Calculated properties

GaAlS3 [Cc]
functional: r²SCAN+rVV10
bulk modulus: 41 GPa

rhombohedral CNi3, (11-26)-oriented surface, no spin
functional: r2SCAN
work function: 4.84 eV

Ti2V3C4 [C2/m]
functional: r2SCAN
formation energy: -0.78 eV per atom

Cu2Rh3Sb [P-62m, hexagonal]
functional: r2SCAN
net magnetic moment: 0.00 μB per atom

Hf2Si [I4/mcm, tetragonal]
functional: PBEsol
resistivity at 300 K: 22.3 μΩ cm

Sc2Zr5O13 [R3]
functional: r2SCAN
density: 5.48 g/cm³
energy above competing phases: 42 meV/atom
cohesive energy: 7.40 eV/atom
observed: Sc2Zr5O13 (R-3): density = 5420 kg/m³

β-Li2O3Ti
functional: HSE06
theoretical least direct gap: 4.96 eV

In2Sb4SnZn [I-42m, tetragonal], (110)-oriented surface
functional: r2SCAN
surface energy: 0.49 J/m²

olivine-type GeNaO4Tm
functional: r2SCAN
remark: 4f levels left out
theoretical band gap: 4.42 eV

Ag4Sc [I4/m, tetragonal]
functional: r2SCAN
density: 8.92 g/cm³
cohesive energy: 3.29 eV/atom
states at Fermi level: 0.36 per eV per atom

Cu2Se3Ti [C2/m, monoclinic]
functional: an optimally tuned hybrid (PBE-based, with a spin-orbit correction)
theoretical excess of the least direct gap over the band gap, by the optimally tuned hybrid: 0.23 eV

AgInTe3Zn [I-42d, tetragonal]
functional: G0W0 with spin-orbit coupling
theoretical band gap: 1.07 eV

Ag4Se5S [Pmmn], (101) surface
functional: r2SCAN
work function: 5.50 eV

Gd2O12W3 [Pbcn, orthorhombic]
functional: r²SCAN, with HSE06's ε∞
static dielectric constant: 6.3

K2NiF4-type Ba2O4Zr
functional: r²SCAN0
formation energy: -3.42 eV per atom

N6Sr7Ti [Pbcn, orthorhombic]
functional: a photodiode's simulation (drift-diffusion, with HSE06's gap and AMSET on r²SCAN's bands)
photodiode bandwidth: 2.00 GHz
bandwidth-efficiency product: 2.00 GHz
saturation current density: 229.6 A/cm²
quantum efficiency at 355 nm: 100 %

GaO3Sb [Pcca, orthorhombic]
functional: HSE06
volume: 13.5 Å³ per atom

Ba7N6Si [Pbcn, orthorhombic]
functional: a photodiode's simulation (drift-diffusion, with HSE06's gap and AMSET on r²SCAN's bands)
photodiode bandwidth: 2.32 GHz
bandwidth-efficiency product: 2.32 GHz
saturation current density: 309.8 A/cm²
quantum efficiency at 355 nm: 100 %

CaZn5 [P6/mmm, hexagonal], (21-31)-oriented surface
functional: r2SCAN
surface energy: 1.08 J/m²

kesterite Ag2GeS4Zn
functional: HSEsol
formation energy: -0.50 eV per atom
observed: Ag2GeS4Zn (phase not stated): formation enthalpy = -449.2 kJ/mol (298.15 K, from equilibrium with GeS, GeS2 and ZnS, extrapolated from about 500 K, EMF of galvanic cells)

LiNbO3-type FeO3Sc [R3c, rhombohedral]
functional: r²SCAN+U
formation energy: -2.79 eV per atom

Ga3NO3 [R-3m, rhombohedral], (10-10)-oriented surface
functional: r²SCAN+rVV10
remark: may be polar
surface energy: 2.65 J/m²

K3Sr [Pm-3m, cubic]
functional: r2SCAN
volume: 70.4 Å³ per atom

N4YZr4 [C2/m, monoclinic], spin-orbit: if heavy
functional: isotropic Eliashberg theory in r²SCAN
superconducting temperature by isotropic Eliashberg theory: 7.9 K